DFT results

a free-standing (001) film of 6 cation layers cut from monoclinic (P21/c) Hf0.5Zr0.5O2, Hf and Zr in alternate planes, bare / r2SCAN+rVV10 (remark: not checked against measurements) / surface stress f along the 5.11 Å cell axis (f > 0 for tension) 2.92 N/m / surface stress perpendicular to the 5.11 Å cell edge (tensile positive) 4.26 N/m / shear surface stress along the 5.11 Å cell edge (absolute value) 5.48 N/m